Simulation summary

Within WC, Ta3V (space group #225) (remark: doubtful: it includes the strain energy of another functional's geometry) is found to have an energy of mixing from V and Ta in the Im-3m structure of 48.46 meV/atom.